Calculated properties

Calculations on orthorhombic C10H6As4O4 in Fmmm, #69 with HSE06+D3(BJ) yield an energy of formation of -0.06 eV/atom.

With PBEsol, we obtain for triclinic Ag4Cd2Si2SeSTe6 in P1, #1 a calculated band gap of 0.21 eV.

With PET-OMAD-S (machine-learned potential), we obtain for Zr3GaN in Cmcm (-2% uniaxial strain along [001]) an energy relative to the unstrained cell of 4.585 meV/atom and a uniaxial stress, positive in tension of -4.362 GPa.

With MACE-MPA-0 (machine-learned potential), we obtain for orthorhombic Sc2CuGa2 in Amm2, #38 a volume of 17.6 Å³/atom.

With r2SCAN, we obtain for CoIrGeSi3 in R3m a volume of 14.4 Å³/atom.

With r2SCAN+D3(BJ), we obtain for monoclinic HfPt2SSe5 in Cm, #8 a mean electron mass of 0.41 m_e.

Calculations on monoclinic CH7N7O4 in Pc, #7 with rVV10 (remark: doubtful) yield a mean electron mass of 5.91 m_e.

With PBEsol, we obtain for monoclinic NiAgCu2 in P2/m, #10 a lattice constant a of 4.455 Å, a lattice constant b of 2.649 Å, a lattice constant c of 4.473 Å, a density of 9.755 g/cm³, a mean distance to the nearest neighbour of 2.591 Å and a β of the conventional cell of 108.7 °.

Calculations on tetragonal Mg5NiIn in P4/mmm, #123 (+1.5% biaxial strain in the (001) plane, other dimensions held) with r2SCAN yield a mean distance to the nearest neighbour of 2.802 Å, a shortest distance from In to its first shell of neighbours of 3.107 Å and a longest distance from In to its first shell of neighbours of 3.210 Å.

With r2SCAN+rVV10, we obtain for monoclinic GaSbSe in Cm, #8 (remark: doubtful) a mean electron mass of 0.56 m_e.

With PBEsol, we obtain for tetragonal UCoSb2 in P4/nmm, #129 (remark: not the ground state) a net moment of 0.52 μB/atom.

Calculations on PtPdSi4 in R-3m with PBEsol yield a density of states within about 0.2 eV of the Fermi level of 0.337 states/eV per atom.